DFT results

hydroxylated alpha-phase Al2O3 (0001) with 15.3 × 10¹⁴ bridging OH groups per cm², N atom (in C12H30HfN3; bonded to 2 C and Hf; one of 3 alike) of the adsorbed product of the step O-H* + Hf(NEt2)4 → O-Hf(NEt2)3* + HNEt2, adsorbed at an areal density of 0.73/nm²; HSE06 ΔSCF on r2SCAN+rVV10 geometries (remark: its lab check passed, but had no case like this; the product may have lower forms); N 1s binding energy (referenced to the vacuum level of the adsorbate-free surface, calibrated to one measured line): 401.11 eV
gaseous tris(N,N'-diisopropylformamidinato)yttrium (Y(iPr-fmd)3), N atom (bonded to 2 C and Y; one of 6 alike), isolated-molecule calculation; RPBE ΔSCF on r2SCAN+rVV10 geometries (remark: its lab check passed, but lacked some of these elements); N 1s BE (vs. E_vac, one-point calibration to experiment): 402.64 eV; nitrogen 1s core-electron binding energy shift (ΔCEBE) from N bonded to 3 H in gaseous NH3: -2.88 eV
am-SiO2 with a surface OH concentration of 4.1 per nm², N atom (in C5H15N2Si; bonded to 2 C and Si) of the adsorbed product of the step O-H* + SiMe2(NMe2)2 → O-SiMe(NMe2)2* + CH4, adsorbed at an areal density of 0.69/nm²; r2SCAN ΔSCF on r2SCAN+rVV10 geometries (remark: its lab check passed, but had no case like this; one small patch, and a learned potential made the glass; the surface is metastable, as it has a lower form; the product may have lower forms); N 1s binding energy (referenced to the vacuum level of the adsorbate-free surface, calibrated to one measured line): 403.93 eV
bare NiSi(010), in the setting Pnma, whose b is the shortest axis, N atom (bonded to H and 2 C, and to Si of the surface) of intact adsorbed HNEt2, coverage 0.89 per nm²; PBEsol ΔSCF on r2SCAN+rVV10 geometries (remark: its lab check passed, but had no case like this; the thin slab distorts; the surface is metastable, as it has a lower form); N 1s binding energy (referenced to the Fermi level, calibrated to one measured line): 400.72 eV
bare β-Si3N4(0001), N atom (bonded to 2 C, and to Si of the surface) of intact adsorbed pyridine, coverage 0.67 per nm²; HSE06 ΔSCF on r2SCAN+rVV10 geometries (remark: its lab check passed, but had no case like this; the surface is metastable, as it has a lower form); N 1s binding energy (referenced to the vacuum level of the adsorbate-free surface, calibrated to one measured line): 403.70 eV; binding energy offset of the nitrogen 1s photoemission peak from the substrate's own peak: 1.04 eV
bare CoSi2(111), ending in a Si-Co-Si trilayer, N atom (in C6H18N3Sn; bonded to 2 C and Sn) of reacted Sn(NMe2)4 (split into C6H18N3Sn (on Co and Si) and C2H6N (on Si)), coverage 0.91 per nm²; r2SCAN ΔSCF on r2SCAN+rVV10 geometries (remark: its lab check passed, but had no case like this; other products may be lower; the hole is probably overscreened in this small cell); N 1s binding energy (referenced to the Fermi level, calibrated to one measured line): 398.23 eV
Ru(0001) with one hcp-bound O atom per four top-layer Ru atoms (2×2 periodicity), N atom (bonded to 2 C, and to Ru of the surface) of intact adsorbed imidazole, adsorbed at an areal density of 0.99/nm²; PBEsol ΔSCF on r2SCAN+rVV10 geometries (remark: its lab check passed, but had no case like this); N 1s binding energy (referenced to the Fermi level, calibrated to one measured line): 399.56 eV
gaseous 1,2,4-triazole, N atom (bonded to C and N), isolated molecule; HSE06 ΔSCF on r2SCAN+rVV10 geometries; N 1s BE (vs. E_vac, one-point calibration to experiment): 405.88 eV; nitrogen 1s core-electron binding energy shift (ΔCEBE) from N bonded to 3 H in gaseous NH3: 0.36 eV